compound & symmetry & case & theory & remark & result \\
\hline
GaN & - & (10-10)-cut slab, thickness ~14 Å, In replacing the outermost Ga atoms & DFT-r2SCAN & - & calculated lowest direct band-gap energy E_dir 0.820 eV \\
Hg4TeS3 & P-43m & neutral S vacancy, 32-atom cell & DFT-PBEsol & - & avg. 1NN radial relaxation around the defect (+ outward, − inward) 0.118 Å; largest displacement of a host atom 0.792 Å \\
WTe2 & - & two-dimensional structure & HSE06+D3(BJ)-ATM & - & CBM depth below vacuum 3.3 eV \\
trigonal NbW2Mo2C5 & P3m1, trigonal & point defect Mn_W (site 2 of 2), 1 in every 8 substituted & PET-OMat-S (machine-learned potential) & - & ΔE_sub 1.2 eV \\
Bi4S4ICl3 & Pm & - & r2SCAN+D3(BJ) & - & reciprocal of the direction-averaged inverse hole effective mass 0.808 m₀; mixing enthalpy with respect to Pnma BiSCl and Pnma BiSI 9.658 meV/atom \\
orthorhombic SnGe5(010) & Imm2, orthorhombic & H-terminated 18.5 Å slab & DFT-PBEsol & doubtful: the gap is so narrow that the bands may be crossed or inverted & calculated bandgap 0.1 eV \\
monoclinic WMoO6 & Pm, monoclinic & two-dimensional structure, 2L & HSE06@PBE & - & calculated bandgap 2.3 eV \\
rhombohedral Hf2Ta3C5 & R-3m, rhombohedral & point defect N_C (site 2 of 3), 20% N doping & DFT (LDA) & - & average DOS within approximately ±0.4 eV of the Fermi level 0.274 states/eV per atom \\